Simulation summary

| formula | symmetry | method | net magnetization [μB per atom] |
|---|---|---|---|
| rhombohedral La2Ni3Zn | R-3m, no. 166 | DFT-r2SCAN | 0.0 |
| tetragonal CuZn2AlSe4 | I-42m, no. 121 | DFT-HSE06 | 0.0 |